{"compound": "Cd-Ag compound Cd5Ag", "space_group": "P-6m2", "method": "hybrid DFT (HSE06)", "calculated energy band gap [eV]": 0.00}
{"compound": "barium ruthenium zinc oxide Ba2RuZnO6", "space_group": "Fm-3m", "system": "+1% uniaxial strain along [111]", "method": "DFT (r2SCAN)", "remark": "not the ground state", "average volume per atom [A^3/atom]": 13.2}
{"compound": "CuS (copper(II) sulfide)", "space_group": "F-43m", "method": "rev-vdW-DF2", "formation energy from the elements [eV per atom]": -0.28, "measured": "CuS (hexagonal, P63/mmc): formation enthalpy -53 kJ/mol"}
{"compound": "ZnAu2SiSe4", "space_group": "I-4", "method": "DFT (r2SCAN)", "calculated minimum direct energy gap [eV]": 0.269}
{"compound": "In5N2As2Sb", "space_group": "R3m", "method": "DFT (r2SCAN)", "formation energy from the elements [eV per atom]": 0.04}
{"compound": "strontium lead oxide Sr3PbO4", "space_group": "I4mm", "method": "SCAN", "hole conductivity effective mass (directional harmonic mean) [mₑ]": 0.423}
{"compound": "MgAu2ZnGa", "space_group": "P3m1", "method": "HSE03", "density of states within about 0.2 eV of the Fermi energy [states/eV per atom]": 0.207}
{"compound": "gadolinium copper oxide GdCuO2", "space_group": "P63/mmc", "system": "at 3 GPa", "method": "DD-r²SCANH", "magnetization M [μB per atom]": 1.75}